{"compound": "AgAl7", "space_group": "R-3m", "method": "DFT (PBE)", "crystallographic density Dx [g/cm³]": 3.703, "average nearest-neighbor distance [angstrom]": 2.832, "unit-cell edge length a [angstrom]": 2.897, "lattice parameter c [angstrom]": 54.94, "mean distance d_avg of the 12 nearest atoms from the Ag site [angstrom]": 2.865}
{"compound": "TiSnBa2O6", "space_group": "P4/mmm, No. 123", "method": "DFT (PBEsol)", "crystallographic density Dx [g/cm³]": 6.659, "average nearest-neighbor distance [angstrom]": 2.166, "unit-cell edge length a [angstrom]": 4.068, "lattice parameter c [angstrom]": 8.098, "mean distance d_avg of the 12 nearest atoms from the Ba site [angstrom]": 2.872}